Simulation summary

1. AlSbTeZn (space group R3m, No. 160): HSE cell volume per atom 29.2 Å³ per atom